Calculated properties

* Bi2Si3S9 (P63/m): hybrid DFT (HSE06) heat of formation -0.47 eV atom⁻¹